Formula; Symmetry; System; Theory; Remark; Result; experiment
Co2TiSc; P4/mmm, #123; (110) face, 4.2 Å thick layer; PBEsol; -; "DOS within ~0.2 eV of E_F 0.990 states/eV per atom; maximum site-projected spin moment 0.000 Bohr magnetons"; -
Y4SnC2Bi; P-6m2, #187; V_C^{0} defect, 32-atom supercell, referenced to the pure elements; r2SCAN; -; formation energy 1.8 eV; -
ZnTe; -; Ca_Zn defect, substitution level 1/16; HSE06; -; "calculated largest energy gap near the Fermi level 2.187 eV; calculated energy gap between occupied and unoccupied states 2.187 eV"; undoped ZnTe (F-43m): band gap 2.26 eV (298 K)
Ti4O; Pmmm; neutral Ti vacancy (site 2 of 6), 30-atom cell, Ti-rich; LDA; doubtful: it includes the strain energy of another functional's geometry; formation energy 3.8 eV; -
PdAgTl2Cl6; Fm-3m; neutral Ag vacancy, 40-atom cell; LDA; doubtful; DOS within ~0.4 eV of E_F 0.207 states/eV per atom; -
Co5Se8; F-43m, #216; (001) face, 9.7 Å thick layer; HSE06; -; calculated E_gap 0.0 eV; -
Nb10MoWSn4; I-42m; -; r2SCAN; -; "ρ 9.585 g/cc; average distance from each atom to its closest neighbor 2.693 angstrom; cell parameter a 7.426 angstrom; c-axis length 10.58 angstrom; average nearest-neighbor distance around Mo (CN = 14) 3.054 angstrom; average nearest-neighbor distance around W (CN = 14) 3.050 angstrom"; -
La2MgBaO5; Immm, #71; -; HSE06; -; cell volume per atom 15 Å³/atom; -
NiBe3Mg3O8; C2/m, #12; -; HSE06; doubtful; direction-averaged hole mass m_h (harmonic mean) 1.558 m_0; -
KAg3CdC6N6; P312; neutral Ag vacancy, 34-atom cell; HSE06; -; "calculated largest energy gap near the Fermi level 2.515 eV; calculated energy gap between occupied and unoccupied states 0.731 eV; cell spin magnetic moment 1 Bohr magnetons; maximum site-projected spin moment 0.213 Bohr magnetons"; -
Sn3GaPd4Y2; P-4m2, #115; V_Pd^{0} defect (site 3 of 3), 30-atom supercell, referenced to the pure elements; HSE06; doubtful: it includes the strain energy of another functional's geometry; formation energy 1.5 eV; -
Rb2AsSnH; P21/m; -; r2SCAN; -; electron effective mass 0.21 m_0; -